Simulation summary

BiInS2 (bismuth indium sulfide) [P21/m, no. 11]
functional: r2SCAN+rVV10
exfoliation energy E_exf with the layer frozen at its bulk geometry: 45.0 meV Å⁻²
basal spacing of the crystal: 4.53 Å
shortest distance between atoms in adjacent layers: 3.17 Å

In3ZrF7 (indium zirconium fluoride) [P1, no. 1]
functional: r2SCAN+rVV10
exfoliation energy E_exf with the layer frozen at its bulk geometry: 42.5 meV Å⁻²
basal spacing of the crystal: 5.02 Å
shortest distance between atoms in adjacent layers: 2.58 Å

C6H7BrN2O3Pb [P21/c]
functional: r2SCAN+rVV10
exfoliation energy E_exf with the layer frozen at its bulk geometry: 32.5 meV Å⁻²
basal spacing of the crystal: 9.33 Å
shortest distance between atoms in adjacent layers: 1.76 Å

PdSbTe3 [C2/m, no. 12]
functional: r2SCAN+rVV10
exfoliation energy E_exf with the layer frozen at its bulk geometry: 49.8 meV Å⁻²
basal spacing of the crystal: 5.76 Å
shortest distance between atoms in adjacent layers: 3.38 Å

Tl3InS2 [C2/m]
functional: r2SCAN+rVV10
exfoliation energy E_exf with the layer frozen at its bulk geometry: 28.5 meV Å⁻²
basal spacing of the crystal: 6.36 Å
shortest distance between atoms in adjacent layers: 3.44 Å

C2H2BrN3Zn [P21/c]
functional: r2SCAN+rVV10
exfoliation energy E_exf with the layer frozen at its bulk geometry: 28.9 meV Å⁻²
basal spacing of the crystal: 5.64 Å
shortest distance between atoms in adjacent layers: 2.63 Å

CuPaSn2S5 [Cmc21]
functional: r2SCAN+rVV10
exfoliation energy E_exf with the layer frozen at its bulk geometry: 63.8 meV Å⁻²
basal spacing of the crystal: 8.83 Å
shortest distance between atoms in adjacent layers: 3.21 Å

C5H4AgN2O6Re [P21/c, no. 14]
functional: r2SCAN+rVV10
exfoliation energy E_exf with the layer frozen at its bulk geometry: 37.9 meV Å⁻²
basal spacing of the crystal: 5.89 Å
shortest distance between atoms in adjacent layers: 1.60 Å

C10H15CaNO9P2 [P-1, no. 2]
functional: r2SCAN+rVV10
exfoliation energy E_exf with the layer frozen at its bulk geometry: 48.4 meV Å⁻²
basal spacing of the crystal: 7.62 Å
shortest distance between atoms in adjacent layers: 1.51 Å

AgPdBr3 (silver palladium bromide) [P-1, no. 2]
functional: r2SCAN+rVV10
exfoliation energy E_exf with the layer frozen at its bulk geometry: 15.1 meV Å⁻²
basal spacing of the crystal: 6.28 Å
shortest distance between atoms in adjacent layers: 3.62 Å

SrBi5O9 (strontium bismuth oxide) [P1, no. 1]
functional: r2SCAN+rVV10
exfoliation energy E_exf with the layer frozen at its bulk geometry: 59.4 meV Å⁻²
basal spacing of the crystal: 9.52 Å
shortest distance between atoms in adjacent layers: 2.71 Å

KAlH4P4O14 [P-1]
functional: r2SCAN+rVV10
exfoliation energy E_exf with the layer frozen at its bulk geometry: 99.2 meV Å⁻²
basal spacing of the crystal: 7.57 Å
shortest distance between atoms in adjacent layers: 1.51 Å

RbMgPO4·6H2O [Pmn21]
functional: r2SCAN+rVV10
exfoliation energy E_exf with the layer frozen at its bulk geometry: 220.0 meV Å⁻²
basal spacing of the crystal: 6.11 Å
shortest distance between atoms in adjacent layers: 1.59 Å